{"compound": "pyrite-type PdSe₂", "system": "Hf dopant on a Pd site (Hf_Pd), 1 in 8", "method": "optB88-vdW", "remark": "doubtful: it includes the strain energy of another functional's geometry", "substitution energy [eV]": -1.86}
{"compound": "Ta₂Be₁₇", "space_group": "R3̄m", "system": "neutral Ta vacancy (V_Ta), 38-atom cell", "method": "HISS", "density of states within about 0.4 eV of the Fermi level [states/eV per atom]": 0.143}
{"compound": "Zr5TaSb2", "space_group": "C2/c", "system": "Pb substituting for Sb, 1 in 8", "method": "DFT (PBEsol)", "substitution energy [eV]": 1.22}
{"compound": "In₂AuNi₂", "space_group": "P4/mbm", "system": "(101) slab, 12.0 Å film", "method": "BEEF-vdW", "remark": "doubtful: it includes the strain energy of another functional's geometry", "surface energy [J/m2]": 1.05}
{"compound": "LaOH", "space_group": "R3̄m", "system": "neutral H vacancy (V_H), 24-atom cell", "method": "r2SCAN meta-GGA", "mean outward shift of the defect site's first shell of neighbours [Å]": -0.002, "largest shift of a host atom [Å]": 0.012}
{"compound": "EuCdSn", "space_group": "P63mc", "system": "(10-10) surface, 4.2 Å film", "method": "HISS", "magnetic moment [μB/atom]": 2.34}
{"compound": "sodalite-type Al₆Ca₄O₁₃", "system": "Cu dopant on an Al site (Cu_Al), 1 in 12", "method": "r2SCAN meta-GGA", "substitution energy [eV]": 7.62}
{"compound": "CuPt₃Sc₃Ge₂", "space_group": "P6̄2m", "system": "(101̄0) slab, 5.7 Å film", "method": "HSE06 hybrid DFT", "computed band gap [eV]": 0.00}
{"compound": "Co₂Fe₄Mn", "space_group": "Fmm2", "system": "Ru dopant on a Fe site (Ru_Fe) (next to 6 Fe and 2 Mn), 25% Ru", "method": "PBEsol+DMFT", "largest lasting moment of a d shell in the paramagnet [μB]": 2.089, "largest instantaneous moment of a d shell [μB]": 2.501}
{"compound": "Ga₃FeMg₂", "space_group": "P6₃/mmc", "system": "(101̄0) slab, 4.5 Å film", "method": "DFT (PBEsol)", "magnetic moment [μB/atom]": 0.33}
{"compound": "K2MnGeF6", "space_group": "R-3", "system": "(10-10) surface, 7.0 Å film", "method": "r2SCAN meta-GGA", "electron affinity [eV]": 1.41}
{"compound": "AuPd₂Cr", "space_group": "P4/mmm", "method": "optB88-vdW", "density of states within about 0.4 eV of the Fermi level [states/eV per atom]": 0.944, "spin polarisation near the Fermi level [%]": 66.29, "largest spin moment on one atom [μB]": 3.279}
{"compound": "Cu₃Si₂", "space_group": "R3̄m", "system": "neutral Si vacancy (V_Si), 35-atom cell", "method": "r2SCAN meta-GGA", "mean outward shift of the defect site's first shell of neighbours [Å]": -0.044, "largest shift of a host atom [Å]": 0.118}
{"compound": "orthorhombic BaSi₂", "space_group": "Pnma", "system": "Mn dopant on a Si site (Mn_Si) (site 2 of 3), 1 in 16", "method": "r²SCAN+rVV10", "computed gap between filled and empty levels [eV]": 0.134}
{"compound": "InAlSc₂N₄", "space_group": "Pm", "method": "AM05", "remark": "doubtful: it includes the strain energy of another functional's geometry", "formation energy [eV/atom]": -1.10}
{"compound": "Hg₃Pd₆Mg₃LaSr₂", "space_group": "F222", "method": "r2SCAN meta-GGA", "mean distance from La to its 8 nearest neighbours [Å]": 3.218}